Cd substituting for Al at the Σ5 (210)[001] symmetric tilt grain boundary in fcc Al, one Cd atom per 0.18 nm² of boundary, pulled along its normal at 0 K with the lateral lattice held, 32-site bicrystal 4.0 Å across at its narrowest with boundaries 15 Å apart, strain counted from the clean bicrystal's length | r²SCAN | radius of the largest void, to the nearest nucleus (at 18% strain): 3.0 Å | largest lateral slip between neighbouring atoms (at 18% strain): 2.7 Å
AlCl3* → AlCl2* + Cl*, Al/Ni-terminated NiAl(110), 2.4 acac nm⁻² precoverage, 1.64 nm² cell, acac: acetylacetonate | RPBE//rev-vdW-DF2 (remark: the saddle has no imaginary mode on a rigid slab) | activation barrier from the adsorbed reactant: 0.35 eV | energy of the transition state relative to the gas-phase reactant: 0.28 eV
O3 on the (101) surface of α-cristobalite SiO2 carrying 4.9 Cl atoms per nm², adsorbed as the whole molecule, 0.61 per square nanometre | r2SCAN+rVV10 (remark: not checked against measurements; at best metastable, as a reacted form is lower in r2SCAN+rVV10) | adsorption energy (negative if bound): -0.29 eV
amorphous In-Ga-Zn-O (In:Ga:Zn = 1:1:4), O atom (bonded to 1 In and 3 Zn; 3.44 Å from the defect) at an O vacancy (charge 0; the missing O was bonded to 1 Ga and 2 Zn; nearest metals Ga at 1.5 Å, Zn at 1.7 Å, Zn at 2.2 Å, Zn at 3.1 Å and Zn at 3.2 Å) | HSE06 on r2SCAN geometries (remark: such values missed their lab check; a learned potential made the glass) | quadrupole coupling C_Q of ¹⁷O: 3.88 MHz
bare GaN(10-10) surface, reaction NH3(g) → NH2* + H* (dissociative adsorption; NH2 goes to the Sc atom and H to the N atom) at two bonded surface atoms (bare Sc and bare N), 1.32 nm² supercell | HSE06-D3(BJ)//r2SCAN+rVV10 (remark: not checked against measurements) | adsorption energy before reaction (negative if bound): -1.62 eV | reaction energy (from the separated reactants to the product): -1.95 eV
atomic B on the TiN(100) surface, 1.4 B atoms/nm², most stable site | rev-vdW-DF2 | largest displacement of a host atom: 0.11 Å | strain energy of the host lattice: 0.36 eV
NH2/NH-terminated β-Si3N4(10-10) (4.5 NH2/nm², 4.5 NH/nm²), etch step (*N)3Si(OH) + H2O(g) → (*N)2Si(OH)2 + *NH (H2O breaking the Si-N back bond, with a neighbouring group of the surface as the proton's relay), cell area 1.32 nm² | transition-state theory on RPBE//r2SCAN+rVV10 (remark: r2SCAN+rVV10 missed its lab check on barriers) | log10 of the rate of crossing the barrier in s⁻¹ (from the gas at 1 Torr, per free site, 25 °C): -41.4 | log10 of the rate of crossing the barrier in s⁻¹ (from the gas at 1 Torr, per free site, 250 °C): -23.0 | log10 of the rate of crossing the barrier in s⁻¹ (from the gas at 1 Torr, per free site, 600 °C): -13.1 | log10 of the rate constant of crossing the barrier in s⁻¹ (from the adsorbed state, 25 °C): -33.6
InN:O (P6₃mc) with [O] = 4.5×10²⁰ cm⁻³ (1.39% of N sites), host at its undoped r2SCAN lattice constants, with an ordered array of neutral impurities | r²SCAN (remark: not checked against measurements) | change from spin-orbit coupling in the Fermi level's depth in the band (undoped host with as many electrons in rigid bands): -0.003 eV